Simulation summary

Q: What does r2SCAN with HSE06 band edges give for interstitial Ta in InAl3P4 (P-43m) (an ordered alloy) (remark: a lower state may be missing; a charge may not be stable)?
A: The highest stable charge is 4 e and the lowest stable charge is -1 e.

Task: estimate the LC-ωPBE-D3(BJ)/SMD//B3LYP-D4 with no outer waters and a literature proton hydration energy result for the formation of [Pb(C6H4O7)(H2O)]²⁻ from [Pb(C6H5O7)(H2O)2]⁻ in water with release of H2O and H⁺ (ligand, in any protonation state: citrate) (remark: the same calculation in ωB97M-V/SMD missed its lab check; the method's mean absolute error on like measurements is 4.1 log units).
Answer: pKa at 25 °C 11.6

Task: estimate the LAK on r2SCAN geometries result for an In atom (bonded to 5 O at 2.08 to 2.15 Å) in amorphous In-Ga-Zn oxide (In:Ga:Zn = 5:1:6) (defect-free, quenched sample 5) (remark: such values missed their lab check, which had only other elements; a learned potential made the glass).
Answer: quadrupole coupling C_Q of ¹¹⁵In 243 MHz

Q: What does rev-vdW-DF2//r2SCAN+rVV10 give for F adsorbed on clean GaAs(110), coverage 22.2 nm⁻² (1.35 nm² slab cell) (remark: a rebuilt layer, which a real surface needn't reach; r2SCAN+rVV10 missed its lab check on level shifts)?
A: The shift of the vacuum level from the unmodified surface (against the potential deep in the slab) is 2.39 eV.

Task: estimate the r2SCAN on r2SCAN+rVV10 geometries result for a surface Si atom (bonded to 2 Si and Ge, and to C of the adsorbate; 0.6 Å below the adsorbate-free surface's top heavy atom) beside intact adsorbed Ru(EtCp)2 on clean Si0.5Ge0.5(100)-p(2×2) with buckled dimers (at a coverage of 0.82/nm²) (remark: one random arrangement of the alloy; partly dissociated, with a bond stretched by over 18%).
Answer: Bader charge of Si (ground state) 0.54 e and Bader charge of Si (with the core hole, counting its charge) -0.53 e

Task: estimate the r2SCAN ΔSCF on r2SCAN+rVV10 geometries result for an O atom (in C7H12HfNO; bonded to H and Hf, and to La of the surface; accepting an H bond from O) of the adsorbed product of the step O-Hf(C5H5)(NMe2)2* + H2O → O-Hf(C5H5)(NMe2)(OH)* + HNMe2 (earlier: HfCp(NMe2)3 binds at O-H and loses NMe2 as HNMe2) on hydroxylated hexagonal La2O3(0001), with 10.0 OH per nm² (coverage 0.83 per nm²) (remark: its lab check passed, but had no case like this; one of several forms of this termination; the surface is metastable, as it has a lower form; the substrate's O line converged slowly; the product may have lower forms; a little less sure, as it converged slowly).
Answer: core-level O 1s binding-energy shift (relative to the substrate's own line) 2.97 eV and final-state (screening) part of the O 1s shift (relative to the substrate's own line) 1.44 eV

Q: What does B3LYP-D4/C-PCM give for the third transition state in the aqueous oxidation of the Si-Si bond of Si(SiH3)F2-SiH3 (a cluster model of silicon) by H2O2 (1 further explicit water, etchant at 1 mol/L, multistep oxidation; at this point: Si-O forms, Si-Si breaks, O-O breaks and H transfer) (remark: a structure keeps a stray imaginary mode)?
A: The Si-Si distance (bond to the leaving group) is 2.399 Å and the magnitude of the imaginary frequency is 242 cm-1.

Q: What does rev-vdW-DF2 give for CH3CHI on Ru(0001) with 4.9 preadsorbed I atoms per nm² (slab cell with a surface area of 1.02 nm²)?
A: The shortest bond from adsorbate C to surface Ru is 2.11 Å, the shortest bond from adsorbate I to surface Ru is 2.70 Å, the C-H bond length within the adsorbate is 1.10 Å, the C-C bond length within the adsorbate is 1.51 Å and the C-I bond length within the adsorbate is 2.30 Å.

Task: estimate the r2SCAN result for an In atom (bonded to 6 O; 3.97 Å from the defect) at an O vacancy holding one H (charge +1; as H on metal; the missing O was bonded to 1 In and 3 Zn; nearest metals Zn at 1.9 Å, Zn at 2.0 Å, In at 2.3 Å, Zn at 2.6 Å and Zn at 3.4 Å) in amorphous In-Zn-O with In:Zn = 1:2 (remark: not checked against measurements; a learned potential made the glass; without the cell's charged background, about 0.2 eV higher per unit of positive charge; with the core hole its sign may differ).
Answer: initial-state In 1s binding-energy shift (relative to its element's mean in the defect-free film) -0.05 eV and initial-state In 1s binding-energy shift (relative to the same atom without the defect) 0.05 eV

Q: What does RPBE on r2SCAN geometries give for vacancy-mediated Sb diffusion in hexagonal AlTa2C (P63/mmc, no. 194) (substitutional on the Al site, paired with V_Al) (remark: the same calculation in r2SCAN missed its lab check)?
A: The activation energy of diffusion at a fixed vacancy concentration is 0.25 eV.

Q: What does r2SCAN give for the Ca-Cd pair (Ca_Ga–Cd_Ga) in alpha-gallium(III) nitride (total spin moment of 1 μB in the +1 charge state and 0 μB in the 0 charge state) (remark: the spin is unsure; may be a broken-symmetry spin state; one charge would lose its carrier to a band; depends on the cell's size; such barriers missed their lab check, and real ones can be far lower)?
A: The classical capture barrier from the configuration-coordinate curves (hole capture at charge 0) is 0.15 eV and the Marcus capture barrier (hole capture at charge 0) is 0.15 eV.

Q: What does HSE06 on r2SCAN geometries give for a Ga atom (bonded to 5 O; 2.55 Å from the defect) at an O vacancy holding one H (charge +1; as H on metal; the missing O was bonded to 1 In, 1 Ga and 1 Zn; nearest metals Zn at 1.8 Å, In at 2.0 Å, Ga at 2.5 Å, Ga at 3.3 Å and In at 3.7 Å) in amorphous InGaZnO4 generated with a cooling rate of 3 K/ps (remark: such values missed their lab check; a learned potential made the glass)?
A: The quadrupole coupling C_Q of ⁷¹Ga is 22.2 MHz.

Q: What does r2SCAN+rVV10 give for the reaction P-O + CH3OH → P-OCH3 + H-O of one molecule with one P-O bond in phosphosilicate glass (P/Si molar ratio 0.125, simulated as Si32P4O74) (one typical site, d(P–O) = 1.56 Å, ∠P–O–Si = 144°, attacked P coordination 4 O, leaving O coordination 1 P + 1 Si) (remark: the glass is a bond-switching model)?
A: The zero-point correction to the energy of the molecule beside the bond before it reacts (relative to the free gas and the empty glass) is 0.07 eV and the zero-point correction to the reaction energy (from the free gas and the empty glass) is 0.08 eV.

Task: estimate the ωB97M-V/C-PCM//B3LYP-D4 result for Si(OH)3–CH3 + HF2⁻(aq) (Si–C cleavage, low-k SiCOH cluster model) (plus 2 explicit H2O, etchant conc. 1 M, proceeding associatively) (remark: this method missed its lab check).
Answer: Gibbs energy of the reactant complex relative to the separated reactants (25 °C) 4.0 kJ/mol, Gibbs energy of the first transition state relative to the separated reactants (Si-F forms, 25 °C) 56.0 kJ/mol, Gibbs energy of the intermediate relative to the separated reactants (adduct, 25 °C) 40.4 kJ/mol, Gibbs energy of the second transition state relative to the separated reactants (Si-C breaks and H transfer, 25 °C) 154.9 kJ/mol and Gibbs energy of the product complex relative to the separated reactants (25 °C) -89.6 kJ/mol

Task: estimate the r2SCAN result for an O atom (neighbours Zn at 2.06 Å (which has 4 O), In at 2.14 Å (6 O), In at 2.20 Å (5 O), In at 2.22 Å (5 O); 2.68 Å from the defect) at an O vacancy (charge +2; the missing O was bonded to 2 In and 2 Zn; nearest metals Zn at 2.2 Å, In at 2.5 Å, Zn at 2.6 Å, In at 2.7 Å and Zn at 3.6 Å) in a-InGaZnO (In:Ga:Zn = 3:1:1) (remark: not checked against measurements; a learned potential made the glass; without the cell's charged background, about 0.2 eV higher per unit of positive charge; with the core hole its sign may differ).
Answer: initial-state O 1s binding-energy shift (relative to its element's mean in the defect-free film) 0.68 eV and initial-state O 1s binding-energy shift (relative to the same atom without the defect) 0.60 eV

Q: What does PBEsol give for the band of the Ge-H stretch of GeH bonded to three Si (one mode per cell) at the reacting site before the step H* + H* → H2(g) (at an adatom and the nearest rest atom (Si-H and Ge-H)) on otherwise clean Si(111)-2×2 with adatoms (1.5 nm² per periodic cell)?
A: The harmonic wavenumber is 2012 cm-1.

Q: What does harmonic transition-state theory on r2SCAN+rVV10//rev-vdW-DF2 give for the elementary step Al(CH3CH(CH2)CH3)3(a) + CuCl(a) → Al(CH3CH(CH2)CH3)3Cl(a) + Cu(a) on Al/Cu-terminated η2-CuAl (001) (axes b < c < a) (remark: the same calculation in rev-vdW-DF2 missed its lab check on barriers; only an estimate, as no saddle converged)?
A: The log10 of the backward rate constant in s⁻¹ (300 °C, per site at unit coverages) is 2.3.

Q: What does r2SCAN + T-matrix and Boltzmann transport give for interstitial Mg in rutile SnO2 (P42/mnm) (charge +2, no free-carrier scattering, 1e20 defects/cm³, averaged over directions) (remark: this method missed its lab check on dopants that give free carriers; the defect's scattering is probably a little low)?
A: The lattice thermal conductivity at 300 K (free paths limited by boundaries to 20 nm) is 9.31 W/(m K), the lattice thermal conductivity at 300 K (free paths limited by boundaries to 100 nm) is 16.0 W/(m K) and the lattice thermal conductivity at 300 K (free paths limited by boundaries to 1000 nm) is 24.6 W/(m K).

Q: What does r2SCAN+rVV10 give for the etch step (*O)3Si(OH) + HF(g) + H2O(g) → (*O)2SiF(OH) + *OH + H2O(g) (HF breaking the Si-O back bond, with H2O as the proton's relay) on amorphous SiO2 with a free OH density of 1.4 nm⁻² (Si site with initial Si-O bond lengths of 1.62, 1.64, 1.64 and 1.66 Å, cleavage of the 1.66 Å bond, 1.45 nm² surface cell) (remark: not checked against measurements; one patch of a glass that a learned potential made; one site of one small amorphous model; the surface is metastable, as it has a lower form)?
A: The co-adsorption energy of both molecules before reaction (negative if bound) is -1.23 eV, the reaction energy (from the separated reactants to the separated products) is -2.25 eV, the reaction energy (from the separated reactants to the separated products, at the best site found) is -2.32 eV, the reaction energy (from the separated reactants to the adsorbed products, before desorption) is -2.94 eV and the desorption energy of the gaseous product is 0.70 eV.

Q: What does r2SCAN give for an O atom (bonded to 1 In and 3 Zn; 3.46 Å from the defect) at an O vacancy (charge +2; the missing O was bonded to 4 Zn; nearest metals Zn at 1.5 Å, Zn at 1.9 Å, Zn at 2.8 Å, Zn at 2.9 Å and Zn at 3.0 Å) in amorphous In-Zn-O with In:Zn = 1:3 (remark: such values missed their lab check; a learned potential made the glass; includes a lasting rearrangement of the glass)?
A: The quadrupole coupling C_Q of ¹⁷O is -3.66 MHz and the field-gradient asymmetry η is 0.36.

Q: What does RPBE//r2SCAN+rVV10 give for the ligand transfer F* + Ga(CH3)3 → CH3* + GaF(CH3)2, which hands CH3 to a top Sn atom (originally bonded to 6 F) on (001)-oriented SnF4 surface (1.65 nm² slab cell) (remark: not checked against measurements; its electronic state is in doubt)?
A: The adsorption energy before reaction (negative if bound) is 0.42 eV.

Q: What does harmonic transition-state theory on r2SCAN+rVV10//rev-vdW-DF2 give for the reaction CO2* → CO* + O* on Ni-terminated δ-Ni2Si(100) (axes b < a < c) precovered with 5.7 CO per nm² (slab cell with a surface area of 1.05 nm²) (remark: the same calculation in rev-vdW-DF2 missed its lab check on clean surfaces' barriers; the layer rearranges into a higher form than its reference, and a lower one may exist)?
A: The log10 of the forward rate constant in s⁻¹ (200 °C) is 5.1, the log10 of the forward rate constant in s⁻¹ (300 °C) is 6.1, the log10 of the forward rate constant in s⁻¹ (400 °C) is 6.9, the log10 of the backward rate constant in s⁻¹ (300 °C, per site at unit coverages) is -0.3 and the log10 of the reaction probability per collision from the gas (300 °C, if the layer doesn't block it) is -5.2.

Task: estimate the r2SCAN result for a free-standing 3.96 nm thick (010) film of ZrSi2 (Cmcm) (26 atomic layers, both faces Si-terminated and cut 2.14 Å above the next Zr layer) (remark: not checked against measurements).
Answer: excess energy over the bulk crystal (0 K, surplus atoms referred to diamond Si) 0.111 eV/atom and excess energy per nominal surface area (0 K, surplus atoms referred to diamond Si) 2.11 J/m²

Task: estimate the ωB97M-V/SMD//B3LYP-D4 result for Ge–H oxidation in Ge(SiH3)2(OH)–H (SiGe cluster model) by H2O2(aq) (stepwise oxidation mechanism, 3 additional explicit waters, etchant concentration 1 mol/L) (remark: this method missed its lab check; probably too high, as this functional overestimates saddles with a long O-O bond).
Answer: electronic energy of the second transition state relative to the separated reactants (H-O forms, Ge-H breaks and O-O breaks) 107.8 kJ/mol

Task: estimate the HSE06 result for an O vacancy with added F near the interface of orthorhombic Hf0.5Zr0.5O2(100) on amorphous SiO2 (1.8 Å into the orthorhombic Hf0.5Zr0.5O2 from interface 1) (remark: one site in one model; not checked against measurements).
Answer: binding energy (positive if bound) relative to a free F atom (charge +1 before and after) 6.89 eV, binding energy (positive if bound) relative to a free F atom (charge 0 before and after) 5.80 eV, binding energy (positive if bound) relative to a free F atom (charge -1 before and after) 5.43 eV and binding energy (positive if bound) relative to a free F atom (Fermi level at the CBM of orthorhombic Hf0.5Zr0.5O2) 4.95 eV

Task: estimate the B2GP-PLYP-D3(BJ)//ωB97X-D3(BJ) result for the gas-phase dissociative electron attachment e⁻ + Nb(iPr)Cl4 → NbCl4 + iPr⁻ (remark: not checked against measurements).
Answer: thermochemical threshold energy at 0 K 1.92 eV

Task: estimate the rev-vdW-DF2 result for an ordered monolayer of the phosphonic acid C6H7O3P (R-PO(OH)2 → RPO3* + H2, R = phenyl) on unmodified rhodium (111) (molecules packed at 4.02 per nm², 2 to a cell).
Answer: mean number of bonds to the surface 3 per molecule and mean bond length from the molecule's O to the surface's Rh 2.04 Å

Q: What does r2SCAN give for the Al-Al pair (Al_Si–Al_Si) in zinc blende silicon carbide (most stable geometry for each charge state) (remark: the pair may not be bound; not checked against measurements)?
A: The lowest principal value of the elastic dipole (positive if it expands the crystal) (charge -2, Fermi level at the valence band top) is 10.3 eV, the middle principal value of the elastic dipole (positive if it expands the crystal) (charge -2, Fermi level at the valence band top) is 11.1 eV and the highest principal value of the elastic dipole (positive if it expands the crystal) (charge -2, Fermi level at the valence band top) is 11.4 eV.

Q: What does TASK give for a NH-decorated O vacancy near the interface of orthorhombic HfO2(100) on an amorphous SiO2 layer (d = 0.3 Å from interface 1, in the o-HfO2 region) (remark: one site in one model; the passivant doesn't stay bonded at the defect; includes a wider rearrangement of the stack; its depth differs with its charge; the same calculation in HSE06 missed its lab check)?
A: The transition level above valence band of orthorhombic HfO2 (+4/+3) is 0.00 eV and the transition level above valence band of orthorhombic HfO2 (+3/0) is 0.96 eV.

Q: What does r2SCAN give for an O atom (bonded to 1 In, 1 Ga and 2 Zn; 2.83 Å from the defect) at interstitial H (charge -1; as H on metal; nearest metals Zn at 1.6 Å, Zn at 1.9 Å, Zn at 2.7 Å, Ga at 2.9 Å and Zn at 3.3 Å) in a-InGaZnO (In:Ga:Zn = 1:3:6) (remark: not checked against measurements; a learned potential made the glass; usually not the lowest form at this charge; includes a lasting rearrangement of the glass; without the cell's charged background, about 0.2 eV higher per unit of positive charge; with the core hole its sign may differ)?
A: The initial-state O 1s binding-energy shift (relative to its element's mean in the defect-free film) is 0.36 eV and the initial-state O 1s binding-energy shift (relative to the same atom without the defect) is 0.21 eV.

Q: What does binary-encounter-Bethe (BEB) theory on G0W0 levels//ωB97X-D3(BJ) give for gaseous NbCl4(NEtMe) (name: tetrachloro(ethylmethylamido)niobium) (remark: not checked against measurements)?
A: The total electron-impact ionization cross section at 100 eV is 28.4 Å², the total electron-impact ionization cross section at 200 eV is 22.1 Å², the total electron-impact ionization cross section at 500 eV is 12.8 Å² and the total electron-impact ionization cross section at 1000 eV is 7.70 Å².

Q: What does ωB97M-V/SMD//B3LYP-D4 give for the second transition state in the aqueous cleavage of the Si-N bond of Si(NHSiH3)(NH2)2-NHSiH3 (a cluster model of silicon nitride) by water (helped by NH3) (3 further explicit waters, etchant at 1 mol/L, associative path; at this point: 2 H transfers)?
A: The Si-N Wiberg bond order (bond to the leaving group) is 0.68, the intrinsic atomic orbital charge on the central Si is 1.69 e and the intrinsic atomic orbital charge on the leaving N is -1.15 e.